{"compound": "orthorhombic BaIn2Sb4", "space_group": "#62", "method": "r²SCAN", "ΔEf [eV per atom]": -0.5}
{"compound": "SbTeSe3", "space_group": "P21/m", "method": "r2SCAN+rVV10", "shear modulus G [GPa]": 10, "Young's modulus [GPa]": 27}
{"compound": "trigonal TiNb3Al2C2", "space_group": "#156", "method": "PBEsol", "resistivity ρ at 300 K [uOhm cm]": 25}
{"compound": "cubic CaSe", "space_group": "#216", "system": "(110)-oriented surface", "method": "r2SCAN+rVV10", "γ_surf [J/m^2]": 0.6}
{"compound": "Zn2NiTa2O8", "space_group": "C2/c", "method": "r2SCAN with independent particles and HSE06's gap, at long wavelengths", "Δn(ω→0) in the IPA": 0.030, "index of refraction n(λ → ∞) at the independent-particle level": 2.02}
{"compound": "triclinic Bi2S6O21", "space_group": "#2", "method": "r2SCANh, of the electrons alone, at long wavelengths", "birefringence magnitude": 0.059, "refractive index n": 1.691}
{"compound": "monoclinic FeAsO4", "method": "harmonic phonons in HSE06 (as a correction to r2SCAN's, with PBEsol+U's Born charges)", "average phonon frequency (HSE06) [1/cm]": 414, "vibrational zero-point energy (ZPE) with the HSE06 hybrid functional [meV/atom]": 77.0, "lowest phonon frequency at cell-doubling wavevectors (HSE06, negative if imaginary) [1/cm]": 57, "phonon ω_max (HSE06) [1/cm]": 997, "⟨F⟩_Fe (HSE06) [N/m]": 293.2}
{"compound": "trigonal AuSb4Te7", "space_group": "#164", "method": "HSE06+D3", "magnetic moment per atom [Bohr magnetons per atom]": 0.0}